Computed values

With RPBE//r²SCAN+rVV10, we obtain for the etch step (*O)SiF3 + FNO(g) → *ONO + SiF4(g) (FNO breaking the last Si-O back bond; once the site has reacted with 1 HF) on hydroxylated α-quartz SiO2(0001) (9.7 geminal silanols/nm²) (simulation cell of 1.44 nm²) (remark: r2SCAN+rVV10 missed its lab check on barriers; a lower path may exist) a barrier height ΔE‡ above the adsorbed pre-reaction complex of 1.49 eV, a ΔETS vs. isolated reactants of 1.52 eV, a reverse activation energy relative to the adsorbed products of 1.60 eV and an overall activation barrier including desorption (largest uphill energy difference from any state to a later one) of 1.52 eV.
With rev-vdW-DF2//r²SCAN+rVV10, we obtain for the reaction O-H* + TiCl4 → O-TiCl3* + HCl (first ligand exchange) on GaN(0001) with three quarters of the topmost Ga atoms bearing OH and the remaining quarter bearing H2O (A = 1.05 nm² per surface cell) (remark: r2SCAN+rVV10 missed its lab check on barriers; a higher saddle may lie on the way; other bonds change too; the polar slab has an unscreened field; the saddle may be that of another motion) a ΔE‡ (from the adsorbed state) of 1.34 eV, an energy of the transition state above the separated reactants of 0.08 eV, an Ea,rev (from an intermediate) of 1.45 eV and an overall barrier height, largest energy difference between any state and a later, higher one, counting desorption of 1.34 eV.